{"compound": "amorphous-phase In2O3", "system": "In atom (with a share of the trapped electrons; neighbours O at 2.09, 2.21, 2.30 and 2.38 Å; nearest metal In at 3.06 Å; 1.84 Å from the defect) at an O vacancy with one H 2.8 Å away (charge -1; as H on metal; the missing O was bonded to 4 In; the metals nearest to the vacant site are In at 1.8 Å, In at 2.1 Å, In at 2.1 Å, In at 2.6 Å and In at 3.7 Å)", "method": "HSE06 ΔSCF on r²SCAN geometries", "remark": "not checked against measurements; a learned potential made the glass; it may ionize in a larger cell; metals trap two of the electrons, and in HSE06 such forms are almost never as stable as charge +1; without the cell's charged background, about 0.2 eV higher per unit of positive charge", "E_B(In 3d) − ⟨E_B(In 3d, defect-free film)⟩ [eV]": -0.44}
{"compound": "zinc-blende indium phosphide", "space_group": "F-43m", "system": "carbon-for-phosphorus substitution neighboring a phosphorus monovacancy, charge +2, atom: In with 1 C at 2.17 Å, 2 P at 2.55 Å and 1 In at 3.38 Å, 2.2 Å from the defect", "method": "HSE06 ΔSCF on r²SCAN geometries", "remark": "such values missed their lab check, which had only other elements; one k-point can split like atoms by about 0.3 eV", "E_B(In 3d) − E_B(In 3d, perfect crystal) [eV]": 0.77}
{"compound": "a-InGaZnO (In:Ga:Zn = 10:1:1)", "system": "In atom (neighbours O at 2.09, 2.12, 2.12, 2.13, 2.25 and 2.46 Å; nearest metal In at 3.10 Å; 2.59 Å from the defect) at interstitial H (charge +1; as a hydroxyl; nearest metals In at 2.5 Å, In at 2.6 Å, In at 2.6 Å, In at 2.8 Å and In at 3.1 Å)", "method": "HSE06 ΔSCF on r²SCAN geometries", "remark": "not checked against measurements; a learned potential made the glass; includes a lasting rearrangement of the glass; without the cell's charged background, about 0.2 eV higher per unit of positive charge", "E_B(In 3d) − ⟨E_B(In 3d, defect-free film)⟩ [eV]": -0.09}
{"compound": "a-In-Ga-O (cation ratio In:Ga = 2:1)", "system": "In atom (neighbours O at 2.06, 2.11, 2.17, 2.18, 2.36 and 2.39 Å; nearest metal Ga at 3.16 Å; 2.43 Å from the defect) at interstitial H (charge +1; as a hydroxyl; nearest metals In at 2.4 Å, In at 2.4 Å, In at 3.0 Å, Ga at 3.1 Å and Ga at 3.1 Å)", "method": "HSE06 ΔSCF on r²SCAN geometries", "remark": "not checked against measurements; a learned potential made the glass; without the cell's charged background, about 0.2 eV higher per unit of positive charge", "E_B(In 3d) − ⟨E_B(In 3d, defect-free film)⟩ [eV]": -0.22}
{"compound": "a-InGaZnO (In:Ga:Zn = 2:1:2)", "system": "In atom (neighbours O at 2.08, 2.13, 2.20, 2.46 and 2.57 Å; H at 1.75 Å; nearest metal Ga at 3.02 Å; 1.75 Å from the defect) at an O vacancy holding two H (charge +2; as one H on metal and a hydroxyl; the missing O was bonded to 2 In and 1 Zn; nearest metals In at 1.8 Å, Zn at 2.5 Å, Zn at 2.7 Å, In at 2.8 Å and Zn at 3.2 Å)", "method": "LAK ΔSCF on r²SCAN geometries", "remark": "not checked against measurements; a learned potential made the glass; the structure isn't a minimum in HSE06; includes a lasting rearrangement of the glass; without the cell's charged background, about 0.2 eV higher per unit of positive charge", "E_B(In 3d) − ⟨E_B(In 3d, defect-free film)⟩ [eV]": 0.42}
{"compound": "amorphous In-Zn oxide (In:Zn = 1:3)", "system": "In atom (with a share of the trapped electrons; neighbours O at 2.16, 2.23, 2.25, 2.37 and 2.56 Å; nearest metal Zn at 2.91 Å; 3.02 Å from the defect) at interstitial H (charge -1; as a hydroxyl; nearest metals In at 2.4 Å, In at 2.5 Å, Zn at 2.6 Å, Zn at 2.8 Å and In at 3.0 Å)", "method": "HSE06 ΔSCF on r²SCAN geometries", "remark": "not checked against measurements; a learned potential made the glass; it may ionize in a larger cell; metals trap two of the electrons, and in HSE06 such forms are almost never as stable as charge +1; without the cell's charged background, about 0.2 eV higher per unit of positive charge", "E_B(In 3d) − ⟨E_B(In 3d, defect-free film)⟩ [eV]": -0.62}
{"compound": "amorphous Al2O3 on amorphous InGaZnO4", "system": "In atom (bonded to 4 O at 2.03 to 2.17 Å; 3.7 Å from the defect's centre; 0.5 Å into the amorphous InGaZnO4 from the interface) at an O vacancy with added N (charge +5; 3.5 Å into the amorphous InGaZnO4 from the interface) in a stack", "method": "r²SCAN ΔSCF on HSE06 geometries", "remark": "atoms' shifts narrowly missed their lab check; one small model of the interface; includes a wider rearrangement of the stack; an unsure alignment; atoms move off their sites; the defect has rebonded away from its first site; a final state kept from drawing electrons into an empty level", "In 3d binding energy shift with respect to the same atom without the defect [eV]": 1.01}
{"compound": "amorphous In-Ga-Zn oxide (In:Ga:Zn = 2:3:1)", "system": "In atom (neighbours O at 2.04, 2.07, 2.11 and 2.21 Å; H at 1.85 Å; nearest metal Ga at 3.16 Å; 1.85 Å from the defect) at an O vacancy holding two H (charge 0; as two H on metals; the missing O was bonded to 1 In and 2 Ga; nearest metals Ga at 2.0 Å, In at 2.1 Å, Ga at 2.5 Å, In at 3.0 Å and Ga at 3.4 Å)", "method": "r²SCAN ΔSCF", "remark": "not checked against measurements; a learned potential made the glass", "E_B(In 3d) − ⟨E_B(In 3d, defect-free film)⟩ [eV]": -0.16}
{"compound": "a-In-Zn-O (cation ratio In:Zn = 2:1)", "system": "In atom (neighbours O at 2.02, 2.27, 2.27 and 2.30 Å; H at 1.77 Å; nearest metal In at 3.01 Å; 1.77 Å from the defect) at an O vacancy holding one H (charge -1; as H on metal; the missing O was bonded to 3 In and 1 Zn; nearest metals In at 1.8 Å, In at 2.3 Å, Zn at 2.7 Å, In at 3.7 Å and In at 3.8 Å)", "method": "LAK ΔSCF on r²SCAN geometries", "remark": "not checked against measurements; a learned potential made the glass; it may ionize in a larger cell; metals trap two of the electrons, and in HSE06 such forms are almost never as stable as charge +1; without the cell's charged background, about 0.2 eV higher per unit of positive charge", "E_B(In 3d) − ⟨E_B(In 3d, defect-free film)⟩ [eV]": 0.31}
{"compound": "a-InGaZnO (In:Ga:Zn = 2:1:3)", "system": "In atom (neighbours O at 2.08, 2.08, 2.15, 2.23 and 2.25 Å; nearest metal Ga at 2.91 Å; 2.35 Å from the defect) at an O vacancy (charge +2; the missing O was bonded to 2 In and 1 Zn; nearest metals In at 2.3 Å, In at 2.5 Å, Zn at 2.8 Å, Ga at 2.9 Å and Ga at 3.0 Å)", "method": "HSE06 ΔSCF on r²SCAN geometries", "remark": "not checked against measurements; a learned potential made the glass; without the cell's charged background, about 0.2 eV higher per unit of positive charge", "E_B(In 3d) − ⟨E_B(In 3d, defect-free film)⟩ [eV]": 0.29}
{"compound": "a-InGaZnO (In:Ga:Zn = 3:2:1)", "system": "In atom (with a share of the trapped electrons; neighbours O at 2.11, 2.12 and 2.17 Å; nearest metal In at 2.90 Å; 3.02 Å from the defect) at interstitial H (charge -1; as a hydroxyl; nearest metals Ga at 2.4 Å, In at 2.5 Å, In at 2.8 Å, In at 3.0 Å and In at 3.6 Å)", "method": "r²SCAN ΔSCF", "remark": "not checked against measurements; a learned potential made the glass; it may ionize in a larger cell; metals trap two of the electrons, and in HSE06 such forms are almost never as stable as charge +1; without the cell's charged background, about 0.2 eV higher per unit of positive charge", "E_B(In 3d) − ⟨E_B(In 3d, defect-free film)⟩ [eV]": -0.79}
{"compound": "amorphous In2O3 capped with amorphous HfO2", "system": "In atom (bonded to 5 O at 2.08 to 2.15 Å; 3.3 Å from the defect's centre; 1.4 Å into the amorphous In2O3 from the interface) at an O vacancy with 2 La in place of 2 Hf beside it (charge +2; 1.5 Å into the amorphous HfO2 from the interface) in a stack", "method": "r²SCAN ΔSCF on HSE06 geometries", "remark": "atoms' shifts narrowly missed their lab check; one small model of the interface; includes a wider rearrangement of the stack", "In 3d binding energy shift with respect to the same atom without the defect [eV]": 0.27}
{"compound": "CuAu-I ordered InGaAs2", "space_group": "P-4m2", "system": "Cd on Ga's site, In and Ga in alternate (001) planes (the real alloy is mostly random), charge -1, atom: In with 4 As at 2.59 to 2.64 Å, 4.2 Å from the defect", "method": "PBEsol ΔSCF on r²SCAN geometries", "remark": "such values missed their lab check, which had only other elements; one k-point can split like atoms by about 0.3 eV", "E_B(In 3d) − E_B(In 3d, perfect crystal) [eV]": -0.24}
{"compound": "a-InGaZnO (In:Ga:Zn = 5:1:3)", "system": "nearest metal to an H on metal at interstitial H (charge -1)", "method": "LAK ΔSCF on r²SCAN geometries", "remark": "not checked against measurements; a learned potential made the glass; without the cell's charged background, about 0.2 eV higher per unit of positive charge; some sites include a lasting rearrangement of the glass; most sites probably have a lower form", "average In 3d binding energy shift for 13 sites occupied by In, with respect to the In average in the defect-free film [eV]": -0.22, "lowest In 3d binding energy shift among 13 In sites with respect to the In average in the defect-free film [eV]": -0.54, "In 3d BE shift vs. the defect-free film's In mean (highest of 13 sites occupied by In) [eV]": 0.07, "ΔE_B(In 3d) averaged over the 3 sites with a first coordination shell of 4 O and 1 H, measured from the mean In value in the film without defects [eV]": -0.35, "ΔE_B(In 3d) averaged over the 8 sites with a first coordination shell of 5 O and 1 H, measured from the mean In value in the film without defects [eV]": -0.16, "average Zn 2p binding energy shift for 11 sites occupied by Zn, with respect to the Zn average in the defect-free film [eV]": -0.07}
{"compound": "low-density non-crystalline InGaZnO4 (mass density 4.75 g/cm³)", "system": "In atom (with a share of the trapped electrons; neighbours O at 2.07, 2.30 and 2.31 Å; nearest metal In at 2.80 Å; 1.41 Å from the defect) at an O vacancy with one H 3.0 Å away (charge -1; as H on metal; the missing O was bonded to 2 In and 1 Zn; the metals nearest to the vacant site are In at 1.4 Å, In at 2.4 Å, Zn at 2.6 Å, Ga at 3.1 Å and In at 3.7 Å)", "method": "HSE06 ΔSCF on r²SCAN geometries", "remark": "not checked against measurements; a learned potential made the glass; metals trap two of the electrons, and in HSE06 such forms are almost never as stable as charge +1; without the cell's charged background, about 0.2 eV higher per unit of positive charge", "E_B(In 3d) − ⟨E_B(In 3d, defect-free film)⟩ [eV]": -0.51}
{"compound": "a-InGaZnO (In:Ga:Zn = 5:1:6)", "system": "metal atom (of those within 4 Å) whose 1s level changes most at an O vacancy (charge +2)", "method": "r²SCAN ΔSCF", "remark": "not checked against measurements; a learned potential made the glass; without the cell's charged background, about 0.2 eV higher per unit of positive charge; some sites aren't minima in HSE06; some sites include a lasting rearrangement of the glass", "average In 3d binding energy shift for 14 sites occupied by In, with respect to the In average in the defect-free film [eV]": 0.32, "lowest In 3d binding energy shift among 14 In sites with respect to the In average in the defect-free film [eV]": 0.02, "In 3d BE shift vs. the defect-free film's In mean (highest of 14 sites occupied by In) [eV]": 0.67, "average In 3d binding energy shift of the 7 In atoms coordinated by 4 O, with respect to the In average in the defect-free film [eV]": 0.42, "average In 3d binding energy shift of the 6 In atoms coordinated by 5 O, with respect to the In average in the defect-free film [eV]": 0.24}